First-principles data

r²SCAN-D4//ωB97X-D3(BJ) predicts that dissociative electron capture by gaseous PtO$_{2}$ to give PtO⁻ and atomic oxygen (remark: not checked against measurements) has a thermochemical threshold at 0 K of 2.96 eV.

PBEsol + Kubo-Greenwood gives randomly placed interstitial H atoms in NiSi$_{2}$ [Fm$\bar{3}$m, #225] (N$_{defects}$/N$_{sites}$ = 12.1/100, static ions, directional average) (remark: not checked against measurements; over 15% unsure, as the sampled cells differ; many defects may have changed form on relaxing; not fully relaxed) a residual electrical resistivity of 38.5 micro-ohm cm and a specific residual resistivity of the defects ρ$_{0}$/c of 3.2 μΩ cm per % of sites.

DD-RSH-CAM predicts that interstitial Ar in InAl7N8 [Cm] (an ordered alloy) (remark: the carriers may be the host's own; a lower state may be missing; this method missed its lab check on levels) has a no-phonon line energy for electron trapping by the defect in charge state +1 of 2.63 eV, a structural relaxation energy after a defect of charge +1 captures an electron of 1.01 eV, an avg. phonon energy (e⁻ capture at q = +1) of 80 meV, a classical nonradiative multiphonon (NMP) barrier for electron capture in charge state +1 of 0.64 eV, a luminescence peak if a centre of charge +1 captures an electron radiatively of 1.61 eV and a luminescence band width at room temperature for capture of an electron by the defect with charge +1 of 0.70 eV.

harmonic transition-state theory on optB88-vdW//rev-vdW-DF2 predicts that *WCl$_{5}$ + *H → *WCl$_{4}$ + *HCl on W(110) (remark: the same calculation in rev-vdW-DF2 missed its lab check on barriers; the barrier may be far too high, as the path may not begin at the reactant's lowest pose; only an estimate, as no saddle converged) has a base-10 logarithm of the per-site forward rate constant in s⁻¹ at 200 °C and unit coverages of -9.0, a base-10 logarithm of the per-site forward rate constant in s⁻¹ at 300 °C and unit coverages of -4.7, a base-10 logarithm of the per-site forward rate constant in s⁻¹ at 400 °C and unit coverages of -1.6 and a log₁₀(k_−1/s⁻¹), reverse step, per site with θ = 1 for each reacting adsorbate, T = 300 °C of 7.0.

r²SCAN-D4//ωB97X-D3(BJ) gives the gas-phase dissociative ionization e⁻ + GeMe3(CH2tBu) → GeMe3⁺ + CH2tBu + 2 e⁻ (remark: not checked against measurements) a thermochemical threshold at 0 K of 9.37 eV.

r²SCAN+rVV10 predicts that the etch step (*N)2SiF2 + HF(g) + NH3(g) → (*N)SiF3 + *NH + NH3(g) (HF breaking the Si-N back bond, with NH3 as the proton's relay; once the site has reacted with 1 HF) on amorphous Si$_{3}$N$_{4}$ with surface concentrations [F] = 4.3 nm⁻² and [NH] = 4.3 nm⁻² (site: Si, initial bonds: F 1.58 Å, F 1.58 Å, N 1.72 Å, N 1.74 Å, bond broken: 1.72 Å, cell area: 1.16 nm²) (remark: this method missed its lab check on barriers; a higher saddle may lie on the way; a lower adsorbed state, with the proton already passed, may exist; its edge-sharing tetrahedra may be unusually reactive; one patch of a glass that a learned potential made; one site of one small amorphous model; the surface is metastable, as it has a lower form) has an activation energy from the adsorbed state of 0.78 eV.

ωB97M-V/C-PCM//B3LYP-D4 gives the aqueous cleavage of the P-O bond of PO(OH)2-OSi(OH)3 (a cluster model of phosphosilicate glass) by water (helped by H3PO4) (3 extra explicit H2O, [etchant] = 1 M, associative pathway) (remark: this method missed its lab check) a complexation free energy at 25 °C (reactant complex minus separated reactants) of 18.4 kJ/mol, a G(TS1) − ΣG(isolated reactants) at 25 °C (P–O bond formation and 2 H transfers) of 98.7 kJ/mol, a Gibbs free energy of the intermediate (adduct) relative to the separated reactants at 25 °C of 80.9 kJ/mol, a Gibbs free energy of TS2 (P–O bond cleavage with 2 H transfers) relative to the separated reactants at 25 °C of 95.3 kJ/mol and a Gibbs free energy of the product complex relative to the separated reactants at 25 °C of -0.7 kJ/mol.

r²SCAN+rVV10 gives a C atom (bonded to 3 H and N) of intact adsorbed HNEtMe on amorphous Al2O3 with 7.2 OH per nm² (coverage 0.90 per nm²) (remark: one small patch, and a learned potential made the glass; the surface is metastable, as it has a lower form) a d_C-H of 1.09 Å, a d_C-N of 1.48 Å and a z coordinate relative to the highest non-hydrogen atom of the slab without adsorbate of 0.5 Å.

LDA predicts that wurtzite GaN alloyed with Sc at 25% of the cation sites ((0001) thin film under -1% biaxial strain, one quasirandom Ga$_{36}$Sc$_{12}$N$_{48}$ supercell) (remark: the same calculation in HSE06 missed its lab check) has a calculated energy gap (counting any defect levels) of 2.74 eV.

r2SCAN predicts that an O atom (neighbours Ga at 1.84 Å (which has 3 O), Ga at 1.88 Å (4 O), Zn at 1.97 Å (4 O); 2.86 Å from the defect) at an O vacancy holding one H (charge 0; as H on metal; the missing O was bonded to 3 Ga; nearest metals Ga at 1.7 Å, Ga at 1.9 Å, Ga at 2.2 Å, Zn at 3.1 Å and Ga at 3.1 Å) in amorphous GaZnO_x (Ga/Zn = 2/1) (remark: a learned potential made the glass; this form is never the stable one in HSE06) has a local s spin magnetization inside the PAW sphere of 0.007 electrons and a n$_{p}$↑ − n$_{p}$↓ within the atomic PAW sphere of 0.067 electrons.

RPBE on r²SCAN geometries predicts that Mo$_{\mathrm{i}}$ migration in WSi$_{2}$ [I4/mmm, #139] (remark: not checked against measurements) has a migration energy in the (001) plane of 1.38 eV and an upper bound on the barrier to 3D long-range migration, E$_{m}$ of 2.28 eV.

ωB97M-V//ωB97X-D3(BJ) predicts that the gas-phase dissociation AlH2(SiMe3)⁺ → AlH(SiMe3)⁺ + H (remark: not checked against measurements) has an E$_{diss}$ at 0 K of 1.45 eV.